Simulation summary

Formula, Symmetry, Case, Theory, Remark, Principal ¹³⁹La hyperfine value (smallest in size) [MHz], Principal ¹³⁹La hyperfine value (middle in size) [MHz], Principal ¹³⁹La hyperfine value (largest in size) [MHz]
hexagonal La2O3, "P-3m1, No. 164", "substitutional vanadium impurity at the La site, charge +1, spin 1/2, about Cs symmetry, nucleus: La with 7 O at 2.33 to 2.72 Å, 3.4 Å from the atom with the most spin, mean of 2 alike", HSE06, hardly checked against measurements for such a metal; the isotropic part lacks core polarization, 4.24, 4.53, 5.25